Calculated properties

crystal, symmetry, case, theory, result
WN, P63mc, -, r2SCAN, N(E) within ~0.4 eV of EF 0.635 states/eV per atom
CaTaFe4, F-43m, "Hf substituting for Ta, on 1 of 4 sublattice sites", rSCAN, N(E) within ~0.4 eV of EF 0.527 states/eV per atom; spin polarisation near the Fermi level -19.37 %; total magnetization of the cell 27.41 μB; maximum site-projected spin moment 2.255 μB
PbZrTe3, R3m, -, rev-vdW-DF2, N(E) within ~0.4 eV of EF 0.358 states/eV per atom
CoNiSi4, P4/mmm, "neutral Co vacancy, 24-atom host supercell", PBEsol, N(E) within ~0.4 eV of EF 0.233 states/eV per atom
Nb3CN2, P-6m2, "neutral N-on-C antisite, 24-atom host supercell", AM05, N(E) within ~0.4 eV of EF 0.345 states/eV per atom
Ta3W3C5, Cm, -, LAK, N(E) within ~0.4 eV of EF 0.334 states/eV per atom
SnSTe, P3m1, "Ga substituting for Sn (site 2 of 4), with 25% gallium", PBE+D3(BJ), N(E) within ~0.4 eV of EF 0.411 states/eV per atom
WMoC2, Pmm2, "N substituting for C (next to 2 Mo and 4 W), 1 in 16", r2SCAN, N(E) within ~0.4 eV of EF 0.136 states/eV per atom
Si2CGe, P-4m2, "P substituting for Ge, 1 in 8", LDA, N(E) within ~0.4 eV of EF 0.176 states/eV per atom
Fe2Co3Ni3, Fmmm, "Al substituting for Ni (next to 6 Co, 4 Fe and 2 Ni), with 16.7% aluminum", PBE, N(E) within ~0.4 eV of EF 0.913 states/eV per atom; spin polarisation near the Fermi level -41.37 %; total magnetization of the cell 21.93 μB; maximum site-projected spin moment 2.600 μB
L12 YAl3, Pm-3m, "Pb substituting for Al, 1 in 24", r2SCAN, N(E) within ~0.4 eV of EF 0.310 states/eV per atom
TiSTe, -, "neutral Te-on-Ti antisite in a sheet, under +3% of biaxial strain in its plane, 36-atom cell", PBEsol, N(E) within ~0.4 eV of EF 0.394 states/eV per atom